Simulation summary

## tetragonal Rb2TeO2F4 in I4/m, #87, -2.4% [001] uniaxial strain
DFT (LDA) results
volume: 16.2 Å³ per atom

## tetragonal intermetallic TaNi2Ag in P4/mmm, #123
DFT-PBEsol results
volume: 13.9 Å³ per atom

## cubic intermetallic Au2Al in Fm-3m, #225
BLYP results
volume: 20.4 Å³ per atom

## TaRu3 in P63/mmc
DFT (LDA) results
volume: 14.1 Å³ per atom